{"formula": "cubic V", "sg": "Im3̄m", "case": "edge dislocation with a ⟨100⟩ Burgers vector, slip vector ⟨100⟩ on (011), line sense along ⟨011⟩, dipole configuration with 19 Å between the two cores", "xc": "DFT-PBEsol", "remark": "not checked against measurements", "minimum Voronoi atomic volume deviation from the bulk value in the core region [%]": -10.5, "upper limit of the per-atom Voronoi volume change with respect to the perfect crystal, core region [%]": 21.8}